Calculated properties

| Formula | Space group | Case | Functional | Result | expt. |
|---|---|---|---|---|---|
| In₂Se₄Te | I4/m, no. 87 | - | r²SCAN+rVV10 | volume per atom 28.5 Å3/atom | - |
| MgNaO₄V | R3̄, no. 148 | - | r²SCAN | ρ_calc 2.80 g/cm³; decomposition energy (negative if stable) 9 meV per atom; cohesive energy per atom 5.35 eV per atom | - |
| tetragonal Br₅CsPb₂ | - | Tl(Pb) | r²SCAN+rVV10, against HSE06's band edges | E_A − E_V 1.16 eV; deepest defect level measured from the nearest band edge 1.16 eV | - |
| Ba2ZnCl6 | P21 | - | r²SCAN+U, scaled to measurement | r2SCAN+U-derived photon energy of Mn(II) emission 1.87 eV | - |
| CHf₂S MAX phase(0001) surface | - | - | r²SCAN | surface energy σ 1.63 J m-2 | - |
| Bi₂CeO₄S | P4/mmm, no. 123 | - | r²SCAN+U | total magnetic moment per atom 0.00 μB per atom | - |
| Ag5Ga5Te6S4 | C222 | - | r²SCAN+rVV10 | decomposition energy (negative if stable) 38 meV per atom | - |
| 2H-lead iodide | P3̄m1, no. 164 | start: r²SCAN | G0W0 from r²SCAN | min. E_g^dir (G0W0, r2SCAN start) 3.46 eV; energy of the minimum direct gap above E_g in r²SCAN-based G₀W₀ 0.00 eV | band gap 2.6 eV (300 K) |